| formula | symmetry | system | method | remark | substitution energy [eV] |
|---|---|---|---|---|---|
| AlZnRhIr | #216 | point defect Pt_Rh, 1 in 8 | LDA | doubtful: it includes the strain energy of another functional's geometry | -0.25 |
| Nb2Ta3TiC3 | #156 | point defect W_Ta (site 1 of 3), 1 in 12 | OFR2 | doubtful: it includes the strain energy of another functional's geometry | 0.56 |
| Ta5Si3 | #69 | point defect Cd_Si (10-fold site), 1 in 12 | r2SCAN | - | 2.45 |
| cubic double perovskite NbAlSr2O6 | - | point defect Cd_Nb, 1 in 4 | r2SCAN+D3(BJ) | - | 12.62 |
| monoclinic Y2O3 | #12 | point defect Sr_Y (site 2 of 3), 1 in 12 | r2SCAN | - | 4.72 |
| L12 FeNi3 | - | point defect Pd_Fe, 1 in 8 | WC | doubtful: it includes the strain energy of another functional's geometry | 0.61 |
| Ni4La2SbAs3 | #115 | point defect Ga_Sb, 1 in 4 | r2SCAN+SOC | doubtful: it includes the strain energy of another functional's geometry | -0.37 |
| ordered Sn0.375Si0.625 | #6 | point defect Bi_Sn (site 1 of 3), 1 in 12 | HSE06 | doubtful: it includes the strain energy of another functional's geometry | 1.25 |
| La4SbP2Se | #10 | point defect As_P (site 1 of 2), 1 in 8 | r2SCAN | - | -0.03 |
| PtRhSr6 | #163 | point defect Al_Pt, 1 in 4 | r2SCAN+SOC | - | 2.32 |
| CoPt7Ni6 | C2/m | Cu substituting for Pt (site 1 of 4), 1 in 21 | PBEsol | - | 0.21 |
| Mo2Ir5Pt | Amm2 | W substituting for Mo (site 2 of 2), 1 in 8 | HSE06 | doubtful: it includes the strain energy of another functional's geometry | -0.11 |